{"compound": "Cs2TaBr3ClI2", "space_group": "#42", "method": "GGA-PBEsol", "mean atomic volume [Å^3/atom]": 36}
{"compound": "Y2PTe", "space_group": "#166", "system": "(11-20) face, 4.1 Å thick layer", "method": "GGA-PBEsol", "remark": "doubtful", "DOS within ~0.2 eV of E_F [states/eV per atom]": 0.816}
{"compound": "intermetallic FePt2Ni6", "space_group": "#12", "system": "(001) face, 14.4 Å thick layer", "method": "GGA-PBEsol", "surface energy σ [J/m^2]": 2.6}
{"compound": "Ca2BN2F", "space_group": "#62", "system": "(001) face, 14.9 Å thick layer", "method": "HISS", "E_vac − E_VBM [eV]": 5.6}
{"compound": "CaHfN2", "space_group": "R-3m", "system": "(11-20) surface, 11.4 Å film", "method": "r²SCAN+D3(BJ)", "surface energy σ [J/m^2]": 2.6}
{"compound": "intermetallic Hf2Ni4ZnAl", "space_group": "#164", "method": "HSE03", "DOS within ~0.2 eV of E_F [states/eV per atom]": 0.541}
{"compound": "intermetallic Ba2PtZn3Ga4", "space_group": "#115", "method": "GGA-PBEsol", "DOS within ~0.4 eV of E_F [states/eV per atom]": 0.488}
{"compound": "thallium chromium vanadium iodide TlCrVI6", "space_group": "#149", "system": "(11-20) face, 14.2 Å thick layer", "method": "r²SCAN", "E_vac − E_VBM [eV]": 5.3}
{"compound": "Mg3Y3RhCuZn", "space_group": "#143", "system": "neutral vacant yttrium site (Va_Y), periodic cell with 27 atoms", "method": "GGA-PBEsol", "DOS within ~0.4 eV of E_F [states/eV per atom]": 0.739}
{"compound": "niobium telluride Nb5Te4", "space_group": "#87", "system": "(101) face, 6.8 Å thick layer", "method": "PBEsol+DMFT", "max. long-lived d moment (PM state) [μB]": 0.234, "largest instantaneous d-electron local moment [μB]": 1.804, "quasiparticle mass renormalisation": 1.150}
{"compound": "intermetallic MgRh3In2", "space_group": "#164", "system": "(10-10) face, 11.6 Å thick layer", "method": "MACE-MPA-0 (machine-learned potential)", "surface energy σ [J/m^2]": 1.6}
{"compound": "LiPoO2Br", "space_group": "#11", "method": "PET-MAD-S 1.6 (machine-learned potential)", "mean atomic volume [Å^3/atom]": 19}
{"compound": "cesium rubidium yttrium selenide CsRbY2Se4", "space_group": "#187", "system": "(11-20) face, 10.4 Å thick layer", "method": "HSE", "E_vac − E_VBM [eV]": 4.6}
{"compound": "NdZnAsO", "space_group": "P4/nmm", "method": "PBEsol+SOC", "net magnetic moment μ [μB/atom]": 0.7}
{"compound": "Hg3Zn5S6Se2", "space_group": "P3m1", "system": "neutral Zn vacancy (site 4 of 5), 48-atom cell, from the pure elements", "method": "GGA-PBEsol", "formation energy E_f [eV]": 2.8}
{"compound": "Mg3IrCu2", "space_group": "P-3m1", "method": "r²SCAN+rVV10", "DOS within ~0.4 eV of E_F [states/eV per atom]": 0.321}
{"compound": "strontium palladium gold silicide SrPdAuSi2", "space_group": "#119", "system": "(100) face, 4.3 Å thick layer", "method": "HISS", "remark": "doubtful", "workfunction [eV]": 3.8}
{"compound": "lanthanum platinum rhodium germanide LaPtRhGe2", "space_group": "#129", "method": "MACE-MPA-0 (machine-learned potential)", "remark": "without LO-TO splitting", "maximum zone-center phonon frequency (no LO-TO splitting) [1/cm]": 201}
{"compound": "hafnium zirconium iridium antimonide Hf3Zr3IrSb2", "space_group": "#157", "system": "molybdenum-on-zirconium substitution (Mo_Zr), 1/9 substitution", "method": "HSE", "substitution energy E_sub [eV]": 2.1}
{"compound": "tantalum niobium tungsten sulfide Ta2NbWS8", "space_group": "#25", "system": "neutral vacant tantalum site (Va_Ta) (site 2 of 2), periodic cell with 24 atoms", "method": "HSE06+D3(BJ)", "DOS within ~0.4 eV of E_F [states/eV per atom]": 0.378}
{"compound": "hafnium zirconium nitride HfZr2N", "space_group": "#71", "system": "(010) face, 8.8 Å thick layer", "method": "r²SCAN", "mean NN distance [Å]": 2.207, "z_max − z_min of the slab's atomic positions [Å]": 6.880, "minimum interatomic distance [Å]": 2.084}
{"compound": "BiSbTe3", "space_group": "#31", "method": "r²SCAN+D3(BJ)", "remark": "doubtful", "electron effective mass [m_0]": 0.23}
{"compound": "Ca2CuO3", "space_group": "Immm", "system": "Y substituting for Ca, 25% Y", "method": "r²SCAN", "a [Å]": 3.213, "cell parameter along the b axis [Å]": 3.709, "unit-cell parameter c [Å]": 12.60, "average distance from the impurity site to the 7 nearest atoms [Å]": 2.402, "atomic volume change ΔΩ/Ω_0 [%]": 0.920}
{"compound": "hexagonal BaBr2", "system": "(10-10) face, 7.3 Å thick layer", "method": "HSE", "electron affinity χ [eV]": 2.4}
{"compound": "lanthanum aluminum silicide La2AlSi", "space_group": "#26", "system": "neutral vacant lanthanum site (Va_La) (15-fold site), 32 atoms per supercell, pure elements as reference", "method": "r²SCAN+SOC", "remark": "doubtful: it includes the strain energy of another functional's geometry", "formation energy E_f [eV]": 3.0}
{"compound": "chromium manganese telluride Cr3Mn3Te8", "space_group": "#166", "system": "phosphorus-on-tellurium substitution (P_Te) (next to 3 Cr and 1 Mn), 1/16 substitution", "method": "GGA-PBEsol", "substitution energy E_sub [eV]": 0.3}
{"compound": "Ca2SnO4", "space_group": "Pbam", "system": "Na substituting for Ca, 1 in 8", "method": "r²SCAN", "net spin magnetization integrated over the cell [μB]": 1, "largest on-site spin moment [μB]": 0.173}
{"compound": "FrNa2Bi", "space_group": "Pmmn", "method": "r²SCAN", "mean atomic volume [Å^3/atom]": 42}
{"compound": "hafnium zirconium titanium selenide HfZrTi2Se8", "space_group": "#12", "system": "atomically thin sheet, 1L nanosheet", "method": "rev-vdW-DF2", "remark": "doubtful: it includes the strain energy of another functional's geometry", "formation energy from the elements [eV atom⁻¹]": -1.2}
{"compound": "K2Po", "space_group": "Fm-3m", "system": "(111) surface, 4.8 Å film", "method": "r²SCAN", "E_vac − E_VBM [eV]": 3.5}
{"compound": "intermetallic CoNi3Al4", "space_group": "#12", "system": "copper-on-cobalt substitution (Cu_Co), 1/4 substitution", "method": "MACE-MPA-0 (machine-learned potential)", "substitution energy E_sub [eV]": 0.8}
{"compound": "gold oxide Au3O4", "space_group": "#14", "system": "platinum-on-gold substitution (Pt_Au) (site 2 of 2), 1/12 substitution", "method": "SCAN+rVV10", "remark": "doubtful: it includes the strain energy of another functional's geometry", "substitution energy E_sub [eV]": -1.0}